First-principles data

Q: What does HSE06 give for Pd3NiRu4P4 [P-43m, #215]?
A: The V/N is 13.7 Å^3/atom.

Task: estimate the PBEsol result for SnRbAs [R3m, #160].
Answer: V/N 33.0 Å^3/atom

Task: estimate the HSE06 result for NaS2F2 [C2/m].
Answer: theoretical band gap E_g 0.00 eV

Task: estimate the PET-MAD-S 1.6 (machine-learned potential) result for Mg4SSe2Te [P-4m2, #115].
Answer: frequency of the lowest Γ-point optical mode (negative values denote imaginary frequencies) 56.82 1/cm, lattice thermal conductivity (κ_xx + κ_yy + κ_zz)/3 at 300 K 11.79 W/m·K, lattice contribution to the thermal conductivity normal to the c axis at 300 K 13.68 W/m·K, lattice thermal conductivity κ_L along c at 300 K 8.018 W/m·K and average lattice thermal conductivity of the isotopically pure crystal at 300 K 12.54 W/m·K

Q: What does PBEsol give for KNdTe2 [R-3m] (remark: doubtful: the run may have ended in a false, metastable or unconverged electronic or spin state)?
A: The formation energy is -1.33 eV atom⁻¹.

Q: What does PBEsol give for Al2LiNaSe4 [I-4, #82]?
A: The static dielectric constant ε_0 is 7.8.

Task: estimate the PBEsol result for NiRh2InC [P4/mmm, #123].
Answer: frequency of the lowest Γ-point optical mode (negative values denote imaginary frequencies) 104.2 1/cm

Task: estimate the PBEsol result for ZnBaAsF [P4/nmm, #129].
Answer: formation energy -1.91 eV atom⁻¹